{"compound": "AlCuCa", "system": "slab cut parallel to the (100) plane, about 14 Å thick (on the ordered crystal's own axes), with Pt for the outermost Cu", "method": "DFT-PBEsol", "remark": "doubtful", "near-Fermi-level density of states (DOS, window half-width ≈ 0.2 eV) [states/eV per atom]": 0.560}
{"compound": "AlNiP (110)", "space_group": "No. 216", "system": "3.8 Å film", "method": "DFT-HSE06", "work function [eV]": 4.31}
{"compound": "SnMn3", "space_group": "No. 194", "method": "DFT (LDA)", "total magnetic moment per atom [μB per atom]": 1.06}
{"compound": "L12 AlPt3", "system": "platinum-site indium (In_Pt), 1 in 24", "method": "DFT-r2SCAN", "substitution energy E_sub [eV]": -0.35}
{"compound": "TlSbO4", "space_group": "Cmmm", "system": "(100) surface, 3.4 Å film", "method": "PET-MAD-S 1.6 (machine-learned potential)", "γ_surf [J m⁻²]": 2.10}
{"compound": "AlIn4Ti5", "space_group": "No. 123", "method": "SevenNet-l3i5 (machine-learned potential)", "arithmetic mean of the Voigt and Reuss shear moduli [GPa]": 31.87, "VRH-averaged elastic modulus E [GPa]": 86.80, "elastic stiffness constant C11 [GPa]": 139.9, "elastic stiffness constant C12 [GPa]": 73.31, "elastic stiffness constant C13 [GPa]": 91.01, "elastic stiffness constant C33 [GPa]": 161.8}
{"compound": "Co2RhMo (11-20)", "space_group": "No. 156", "system": "8.0 Å film", "method": "r2SCAN+rVV10", "remark": "doubtful: it includes the strain energy of another functional's geometry", "γ_surf [J m⁻²]": 2.67}
{"compound": "Cd3Mg2STe4 (010)", "space_group": "No. 8", "system": "9.0 Å film", "method": "vdW-DF2", "conduction band minimum below the vacuum level [eV]": 4.19}
{"compound": "Y6Sb2AsTe3", "space_group": "No. 2", "system": "neutral tellurium vacancy defect (Vac_Te) (site 2 of 2), 36-atom cell", "method": "HISS", "near-Fermi-level density of states (DOS, window half-width ≈ 0.4 eV) [states/eV per atom]": 0.329}
{"compound": "Pt2Nb3Ti2Ta", "space_group": "No. 5", "method": "DFT-PBEsol", "V/N [Å³ per atom]": 16.4}
{"compound": "InRu4Sc5 (101)", "space_group": "No. 123", "system": "12.6 Å film", "method": "r2SCAN+rVV10", "work function [eV]": 3.73}
{"compound": "Au3NiKC6N6", "space_group": "No. 149", "system": "neutral carbon vacancy defect (Vac_C), 34-atom cell", "method": "DFT-r2SCAN", "average outward relaxation of the first-neighbor shell around the defect [Å]": -0.161, "maximum atomic displacement in the host lattice [Å]": 1.030}
{"compound": "Sn3AsTe2", "space_group": "No. 139", "method": "DFT (LDA)", "ΔEf [eV per atom]": -0.13}
{"compound": "Sc4AlAs3Se3", "space_group": "Pmm2", "method": "PET-OMat-S (machine-learned potential)", "V/N [Å³ per atom]": 29.1}
{"compound": "BiInS2 (010)", "space_group": "No. 12", "system": "9.3 Å film", "method": "HISS", "remark": "doubtful: this k-mesh is coarse for a metal", "conduction band minimum below the vacuum level [eV]": 4.62}
{"compound": "zinc-blende ZnS", "system": "zinc-site palladium (Pd_Zn), 1 in 16", "method": "r2SCAN+D3(BJ)-ATM", "calculated largest spacing between adjacent energy levels near the Fermi level [eV]": 1.784, "calculated electronic gap between occupied and empty levels [eV]": 0.000, "lab value": "undoped ZnS (zincblende, F-43m): band gap 3.68 eV (300 K)"}